HSE06 on r2SCAN+rVV10 geometries predicts that a slab model of the orthorhombic Pca21 HfO<sub>2</sub> (001) surface (free-standing, 6 cation layers) (polar axis [001], (1×2) surface cell of 52 Å² with 3 × (OH⁻ adsorbed on the P+ surface, H⁺ on the P− surface)) (remark: not checked against measurements; sensitive to the arrangement of H) has an E<sub>vac</sub>(P+ face) − E<sub>vac</sub>(P− face) of 0.80 eV. LDA on r2SCAN+rVV10 geometries predicts that a free-standing (011) film of 8 cation layers cut from polar orthorhombic (Pca21) Hf0.5Zr0.5O2 (polar axis c, Hf and Zr in alternate planes, at +1.5% biaxial strain, with 1 × (OH⁻ added on the positive face and H⁺ added on the negative face) per 39 Å² cell) (remark: not checked against measurements; sensitive to the arrangement of H) has an E<sub>vac</sub>(P+ face) − E<sub>vac</sub>(P− face) of 1.26 eV.